DFT results

* Co6InN3 (No. 129): r²SCAN volume 12.5 Å³/atom